First-principles data

Formula, Space group, Case, Method, Result
CeAgAs₂, "P4/nmm, tetragonal", -, r2SCAN+rVV10, energy of formation -0.91 eV/atom
MgV₂O₅, "Cmcm, orthorhombic", -, r2SCAN+U+rVV10, density 3.42 g/cm³; energy above competing phases 41 meV/atom
LiCd3, P63/mmc, -, r2SCAN, net moment 0.00 μB/atom
ScPt₈, "I4/mmm, tetragonal", -, r2SCAN+rVV10, shear modulus 94 GPa; Young's modulus 252 GPa
WCo₇, "P6̄m2, hexagonal", (0001) surface, r2SCAN, adsorption energy of O by r2SCAN -1.216 eV
Wadsley–Roth Nb₁₂WO₃₃, -, -, r2SCAN, density 4.75 g/cm³; energy above competing phases -4 meV/atom; cohesive energy 6.73 eV/atom
TiSn₂O₄, "P4₂/mbc, tetragonal", -, HSE06, volume 15.4 Å³/atom
BiOS, "I4/mmm, tetragonal", -, optB86b-vdW, energy of formation -0.91 eV/atom